Calculated properties

- tetragonal rutile tin dioxide, point defect In_Sn, charge 0, spin 1/2, about Cs symmetry, nucleus: Sn with 6 O at 2.04 to 2.07 Å, 4.74 Å from the atom with the most spin: r2SCAN on HSE06 geometries (remark: the isotropic part lacks core polarization) Fermi contact term of the ¹¹⁹Sn hyperfine interaction 22.3 MHz, A_dip(¹¹⁹Sn) (A∥ = A_iso + 2A_dip) 0.43 MHz
- amorphous InGaZnO_x (In/Ga/Zn molar ratio 1/4/1), O atom (neighbours Ga at 1.80 Å (which has 4 O), Ga at 1.81 Å (4 O), Ga at 2.03 Å (6 O)), pristine, quenched model 6: HSE06 ΔSCF on r2SCAN geometries (remark: not checked against measurements; a learned potential made the glass) EB(O 1s) − ⟨EB(O 1s, defect-free film)⟩ -0.15 eV
- the reactant complex of the gas-phase protolysis InClI2 + HI → InI3 + HCl, singlet: r2SCAN-D4//ωB97X-D3(BJ) (remark: not checked against measurements) ΔH(298 K) relative to separated reactants -24.7 kJ/mol
- nickel monosilicide (NiSi) [#62], point defect Ir_Ni, chemical potentials bounded by the elemental phases or spontaneous vacancy formation, competing compounds not considered: optB86b-vdW on r2SCAN geometries (remark: not checked against measurements) solution energy of Ir under Ni-rich conditions, relative to bulk Ir -0.38 eV, solution energy of Ir under Si-rich conditions, relative to bulk Ir -1.36 eV
- h-boron nitride, N_B-H_i, at the measured lattice, charge 0, Cs symmetry, atom: the defect's N, with 2 N as neighbours: r2SCAN maximum eigenvalue of the atom's 3×3 on-site Hessian block (all other atoms frozen) 31.7 eV/Å², intermediate principal value of the onsite force-constant tensor Φii (all other atoms clamped) 28.3 eV/Å², lowest eigenvalue of the single-atom Hessian (all other atoms frozen) 10.8 eV/Å²
- the reaction Pt(CH3)(cod)* → Pt(CH3)* + cod* on Pt(111), cod: 1,5-cyclooctadiene: r2SCAN+rVV10//rev-vdW-DF2 (remark: this method puts whole depositions too far uphill) energy of reaction with all species adsorbed separately -0.10 eV
- bixbyite In2O3 [Ia-3], Be on In's site, C2-symmetric In site, charge +3, Be relaxed off the site, no free-carrier scattering, 1e20 defects/cm³, 300 K, relaxation-time approximation: PBEsol (partly with r2SCAN force constants) + T-matrix and Boltzmann transport (remark: the same calculation in r2SCAN missed its lab check on dopants that give free carriers; the defect's scattering is probably a little low) ν at 50% cumulative κL 1.2 THz, cutoff phonon mean free path for 50% accumulation of κ_lat 180 nm
- bulk MnCl2 [R-3m], etch reaction MnCl2(s) + THF(g) → MnCl2(THF)(g): RPBE//r2SCAN+rVV10 (remark: only r2SCAN+rVV10 has a lab check's verdict) overall reaction energy per removed atom 0.27 eV
- ditungsten nitride (W2N) [#141], point defect La_W: r2SCAN q_Bader(La) 1.18 e, La magnetic moment 0 μB, trace of the relaxation volume tensor 13.9 Å^3, shortest La-N interatomic distance 2.33 angstrom, shortest La-W interatomic distance 2.95 angstrom
- α-quartz SiO2(10-10) with 7.6 vicinal silanols per nm², ordered monolayer of the silanetriol C10H7F17O3Si (O-H* + R-Si(OH)3 → O-Si(OH)2R* + H2O, R = 1H,1H,2H,2H-perfluorodecyl), 1-molecule cell, 3.82 molecules/nm²: optB88-vdW on rev-vdW-DF2 geometries (remark: not checked against measurements; the silanes aren't cross-linked) grafting energy per molecule from the vapour onto the ungrafted surface (favourable when negative) -1.72 eV
- tantalum hemicarbide (Ta2C) [#164], point defect Mg_Ta, chemical potentials bounded by the elemental phases or spontaneous vacancy formation, competing compounds not considered: r2SCAN (remark: not checked against measurements) solution energy of Mg under Ta-rich conditions, relative to bulk Mg 2.27 eV, solution energy of Mg under C-rich conditions, relative to bulk Mg 1.17 eV
- near-interface V_O in a HfO2/SiO2/Si(110) heterostructure, 0.5 Å into the amorphous SiO2 from interface 1, the upper (110) face of Si against SiO2, total charge 0, reaction: Si-Si + H2O → Si-OH + H-Si: RPBE (remark: one path at one site in one model; not checked against measurements) EIS − E(site⁰) − E(H2O, gas) 0.57 eV, FS energy referenced to the separated reactants, neutral site and gas-phase H2O 0.15 eV